Computed values

Crystal, Space group, Theory, Result
orthorhombic Cs3Li2Mn3Se6, "F222, no. 22", r2SCAN, density 4.40 g/cm³; cohesive energy 3.37 eV/atom; states at Fermi level 0.308 per eV per atom
tetragonal Cs2BaF4, "I-42d, no. 122", HSE06, net moment 0.00 μB per atom